Crystal, Symmetry, Functional, Result, measured
BaHf7RuO16, P1, r²SCAN, volume 13 A^3/atom, -
wurtzite lithium chloride, -, r²SCAN+rVV10, bulk modulus B0 28 GPa, "LiCl (rock salt, Fm-3m): bulk modulus = 28.73 GPa (300 K, adiabatic, ultrasonic pulse)"